Within PBE0-D3(BJ)//ωB97X-D3(BJ), the gas-phase ligand exchange WOCl4 + AlH3 → WH(O)Cl3 + AlH2Cl (remark: not checked against measurements) is found to have a reaction enthalpy ΔHr (298 K) of -84.8 kJ mol⁻¹.
the gas-phase oxidative addition Ru(C2H5)Cp(CO) + SiH2Cl2 → Ru(SiH2Cl)(C2H5)CpCl(CO) was studied in r2SCAN-D4//ωB97X-D3(BJ) (remark: the same calculation in ωB97M-V missed its lab check on transition metals' reaction enthalpies; the bond is only partly broken in the product), where its reaction enthalpy ΔHr (298 K) equals -44.7 kJ mol⁻¹.